Relaxed structures from a DFT study of the gas-phase abstraction Ni(dmap)2 + CH3 → Ni(CH3N(CH3)CH2CH(CH2)O)(dmap) + CH4; dmap: 1-dimethylamino-2-propoxide

They can include metastable forms and fragments. Learned potentials proposed many of the starting structures.

The reactants' complex (11 C, 27 H, 2 N, 1 Ni and 2 O atoms, doublet), relaxed in ωB97X-D3(BJ):
43
pbc="F F F"
Ni 0.172 -0.153 -0.021
C -0.335 -0.162 -4.04
H 0.286 0.225 -4.865
H -1.23 0.473 -3.939
H -0.668 -1.178 -4.302
C 0.43 -0.199 -2.719
H 1.335 -0.831 -2.875
O -0.366 -0.71 -1.694
C 0.89 1.198 -2.303
H 0.019 1.87 -2.328
H 1.678 1.621 -2.955
N 1.355 1.14 -0.897
C 2.71 0.569 -0.793
H 2.964 0.478 0.271
H 2.731 -0.428 -1.252
H 3.445 1.217 -1.303
C 1.34 2.473 -0.274
H 0.328 2.893 -0.34
H 1.607 2.367 0.785
H 2.05 3.146 -0.788
C 0.266 0.208 4.014
H -0.499 1 3.973
H 1.231 0.679 4.253
H 0.01 -0.494 4.826
C 0.361 -0.496 2.662
H 1.125 -1.302 2.758
O 0.708 0.405 1.654
C -0.97 -1.141 2.277
H -1.761 -0.381 2.363
H -1.245 -2.007 2.909
N -0.904 -1.54 0.85
C -0.156 -2.797 0.669
H 0.851 -2.698 1.097
H -0.678 -3.635 1.167
H -0.07 -2.995 -0.407
C -2.25 -1.686 0.273
H -2.8 -2.499 0.781
H -2.799 -0.744 0.396
H -2.149 -1.897 -0.798
C -2.256 2.006 0.231
H -2.15 1.44 -0.699
H -3.09 2.7 0.36
H -1.516 1.867 1.024
